Simulation summary

OH-terminated α-cristobalite SiO₂(101), 4.9 single SiOH/nm², reaction O-Zr(C5H5)(NMe2)2* + O3 → O-Zr(C5H5)(NMe2)(NMeCH2-OOOH)* (oxidant's insertion; following O-H* + ZrCp(NMe2)3 → O-Zr(C5H5)(NMe2)2* + HNMe2; the grafted Zr is bonded to one O of the surface), periodic surface cell, 1.63 nm² | RPBE//r²SCAN+rVV10 (remark: not checked against measurements; a higher saddle may lie on the way; a lower path may exist; an electron probably moves on adsorption; one determinant describes ozone poorly; the surface has already gained unpaired spins) | activation barrier (from the adsorbed state) -0.12 eV | overall barrier (largest rise from any state to a later one) 0.00 eV